Computed values

| Formula | Symmetry | System | Method | Remark | Result |
|---|---|---|---|---|---|
| trigonal NaSrLaF6 | P3 | O replacing F (OF) (next to 8 F, 1 La, 1 Na and 2 Sr), O doping level: 16.7% | DD-r2SCANH | - | theoretical gap between filled and empty levels 7.319 eV; net spin moment of the cell 1 μB; largest spin moment on one atom 0.931 μB |
| Sn2BiSb3Te8 | Cm | neutral Sb vacancy (site 2 of 3), 42-atom cell, from the pure elements | optB86b-vdW | doubtful: it includes the strain energy of another functional's geometry | defect formation energy 1.29 eV |
| (11-20) rhombohedral Y5N surface | R-3m | d_slab = 3.5 Å | DFT (r2SCAN) | - | density of states within about 0.2 eV of the Fermi level 1.479 states/eV per atom |
| Ti3Ni4Ge2Si2 | C2/m | neutral Si vacancy, 33-atom cell | hybrid DFT (HSE06) | - | theoretical gap between filled and empty levels 0.000 eV |